First-principles data

According to r²SCAN, cubic Ba2O6ReTi in Fm-3m has a site magnetic moment (max.) of 1.18 Bohr magnetons, a J$_s$ of 0.00 T and an energy advantage of parallel spin alignment over the best alternative arrangement of -184.1 meV per magnetic atom.

According to r²SCAN, SrO in Imm2 (remark: the magnetic order is undecided) has a site magnetic moment (max.) of 0.16 Bohr magnetons, a J$_s$ of 0.00 T, an absolute DOS spin polarization at E$_F$ of 70 % and an energy advantage of parallel spin alignment over the best alternative arrangement of 0.0 meV per magnetic atom.